Computed values

- cubic diamond (C), Pt_C center, charge +2: r2SCAN distance from Pt to C (the 4 nearest C) 1.85 Å, stretching force constant between Pt and C (the 4 nearest C) 28.6 eV/Å²